DFT results

CdSnTe2 (space group P3m1)
functional: r2SCAN+rVV10
bulk modulus K: 38 GPa

TiSiS (space group P4/nmm, No. 129)
functional: r2SCAN
ρ: 4.02 g cm⁻³
E_hull (compound itself excluded from the hull): 40 meV atom⁻¹
crystal binding energy relative to isolated atoms: 5.17 eV/atom
D(EF): 0.22 per eV per atom

BaRuO4 (space group P21/c, No. 14)
functional: r2SCAN
remark: without LO-TO splitting
highest phonon wavenumber at q = 0 (without LO–TO splitting): 858 cm^-1

Sr6NiIn2 (space group P-62m, No. 189), wavelength: 633, thickness: 10
functional: PBEsol
smallest eigenvalue of the plasma frequency tensor: 1.53 eV
ωp,mid/ωp,max (principal values): 0.60
reflectance (633 nm): 58 %
−ε1/ε2 at 633 nm: 0.56
L* value: 80
redness (a*): 1

Sc3ReN4 (space group Pm-3m, No. 221)
functional: PBEsol
ρ: 7.46 g cm⁻³
E_hull (compound itself excluded from the hull): 137 meV atom⁻¹
D(EF): 0.55 per eV per atom

SrPd3O4 (space group Pm-3n, No. 223)
functional: r2SCAN, with independent particles
film k at 248 nm: 1.18
film RI at 248 nm: 2.11

MgGa2SiAs4(001) surface (space group I-42m, No. 121)
functional: r2SCAN
surface energy γ: 0.86 J/m^2

LiCrTe2 (space group P-6m2, No. 187)
functional: r2SCAN
ρ: 5.38 g cm⁻³
E_hull (compound itself excluded from the hull): 223 meV atom⁻¹
crystal binding energy relative to isolated atoms: 2.93 eV/atom

SbTe3 (space group R-3m, No. 166)
functional: rev-vdW-DF2
mean atomic volume: 32.7 A^3/atom

Li4ZnP2 (space group Cc)
functional: r2SCAN+rVV10, at 300 K with vibrations
phonon-corrected volume V at 300 K from the r2SCAN meta-GGA: 14.53 A^3/atom

HfI (space group P4/nmm, No. 129)
functional: r2SCAN+D4
ρ: 9.09 g cm⁻³
E_hull (compound itself excluded from the hull): 399 meV atom⁻¹
D(EF): 0.42 per eV per atom

sulvanite Cu3NbTe4, temperature: 300
functional: r2SCAN
r2SCAN-BTE phonon thermal conductivity at 300 K, maximised over all directions: 5.05 W/mK
Tr(κL)/3 of the isotopically pure material at 300 K (BTE, r2SCAN functional): 5.13 W/mK
relative weight of four-phonon processes in the scattering of heat-conducting phonons at 300 K (r2SCAN Boltzmann transport): 9.0 %
MFP below which phonons contribute 50% of κ_lat at 300 K (r²SCAN, BTE): 83.2 nm
κL along a at 300 K (BTE, r2SCAN): 5.05 W/mK
lattice thermal conductivity along the b axis at 300 K (BTE, r2SCAN): 5.05 W/mK

UVO5 (space group Pbcm), temperature: 300
functional: Boltzmann equation in PET-OMat, on a structure that the potential relaxed and DFT didn't
average lattice thermal conductivity at 300 K from the Boltzmann transport equation with a machine-learned potential: 2.36 W/mK
lattice thermal conductivity along the most conductive direction at 300 K from the Boltzmann transport equation with a machine-learned potential: 2.73 W/mK
phonon thermal conductivity κph in the direction where it is lowest, from the Boltzmann equation with an ML potential at 300 K: 1.91 W/mK
ratio of κL along the most conductive direction to that along the least conductive at 300 K (Boltzmann transport, ML interatomic potential): 1.43
orientation-averaged phonon thermal conductivity at 300 K excluding phonon-isotope scattering (BTE with MLIP force constants): 2.37 W/mK
average fractional linewidth Γ/ω at T = 300 K from the phonon BTE with an ML potential: 6.02 %

Cu2SbI2 (space group R3m, No. 160)
functional: HSE06+D3
calculated Eg^dir: 1.98 eV
ρ: 6.01 g cm⁻³
E_hull (compound itself excluded from the hull): 56 meV atom⁻¹

ZnInAl3As4Se (space group R3m, No. 160)
functional: HSE06
calculated band gap: 1.85 eV

Hf2CoRhSb2 (space group I-42d), (105) surface, no spin
functional: r2SCAN
remark: may be polar
surface energy γ: 1.99 J/m^2

kesterite Ag2ZnGeS4 (space group I-4, No. 82)
functional: DD-r2SCANH with spin-orbit coupling
lowest direct band-to-band transition energy minus band gap in DD-r2SCANH: 0.00 eV

BaAl2Sb4 (space group C2/m, No. 12)
functional: r2SCAN+rVV10
magnetization M: 0.00 μB/atom

TeSeO4 (space group Cc, No. 9)
functional: HSE06
calculated Eg^dir: 4.32 eV

HfTiO4 (space group P2/c, No. 13)
functional: Meep, on r2SCAN with the gap of HSE06
metalens zone efficiency at 365 nm: 78 %

Li2BeSi4C8 (space group Imm2)
functional: GW (G0W0 from r2SCAN)
calculated band gap: 3.20 eV

BaS2 (space group P63/mmc, No. 194)
functional: HSE06+D3
calculated Eg^dir: 3.16 eV
ρ: 3.42 g cm⁻³
E_hull (compound itself excluded from the hull): 205 meV atom⁻¹
expt.: BaS2 (YbS2 type, C2/c): density 3.84 g/cm³ (single crystal, X-ray density, X-ray diffraction)

Si2Te3 (space group C2/m, No. 12), temperature: 300
functional: r2SCAN+rVV10
r2SCAN-BTE phonon thermal conductivity at 300 K, maximised over all directions: 1.35 W/mK
Tr(κL)/3 of the isotopically pure material at 300 K (BTE, r2SCAN functional): 1.05 W/mK
relative weight of four-phonon processes in the scattering of heat-conducting phonons at 300 K (r2SCAN Boltzmann transport): 21.2 %
MFP below which phonons contribute 50% of κ_lat at 300 K (r²SCAN, BTE): 7.3 nm
κL along a at 300 K (BTE, r2SCAN): 1.27 W/mK
lattice thermal conductivity along the b axis at 300 K (BTE, r2SCAN): 1.35 W/mK

Zr8N7 (space group Fm-3m, No. 225)
functional: anisotropic Eliashberg theory in r2SCAN
Tc (anisotropic Eliashberg, r2SCAN): 9.2 K

Cu3Ge (space group P63cm, No. 185)
functional: r2SCAN
mean atomic volume: 12.9 A^3/atom

hexagonal La2O3 (space group P-3m1), temperature: 300
functional: HSE06
κph at 300 K along the most thermally conductive direction, from the BTE at the HSE06 level: 3.36 W/mK
isotopically pure mean κL at 300 K (HSE06, BTE): 3.27 W/mK
relative weight of the four-phonon channel in the scattering of phonons that carry heat, from HSE06-based Boltzmann transport at 300 K: 20.1 %
HSE06 BTE mean free path Λ50 at 50% thermal conductivity accumulation at 300 K: 7.8 nm
κL along a at 300 K (HSE06, BTE): 3.36 W/mK
bb component of the lattice thermal conductivity tensor at 300 K (BTE with HSE06 force constants): 3.36 W/mK

γ-Y2Si2O7
functional: DD-r2SCANH with spin-orbit coupling
calculated band gap: 8.45 eV

Li3Pd(100) surface (space group Fm-3m, No. 225)
functional: r2SCAN
surface energy γ: 0.71 J/m^2

GeS (space group C2/m, No. 12)
functional: r2SCAN+D4 with independent particles and HSE06's gap, where absorption reaches 1 per μm
remark: by direct transitions alone, 0.63 eV above the indirect gap
E(α = 1 μm⁻¹): 2.11 eV

gamma-SeO2
functional: r2SCAN+rVV10
modulus of rigidity: 17 GPa
tensile modulus: 44 GPa

Be2GeO4 (space group Pnma)
functional: r2SCAN
κL along a at 300 K (BTE, r2SCAN): 35.73 W/mK
lattice thermal conductivity along the b axis at 300 K (BTE, r2SCAN): 42.86 W/mK
c-axis lattice thermal conductivity at 300 K from the Boltzmann transport equation with r2SCAN: 52.61 W/mK
MFP below which phonons contribute 50% of κ_lat at 300 K (r²SCAN, BTE): 165.4 nm
Tr(κL)/3 of the isotopically pure material at 300 K (BTE, r2SCAN functional): 46.98 W/mK
relative weight of four-phonon processes in the scattering of heat-conducting phonons at 300 K (r2SCAN Boltzmann transport): 2.0 %

RhSi4O8N2Br (space group P21/m)
functional: r2SCAN+rVV10
E_f: -2.25 eV/atom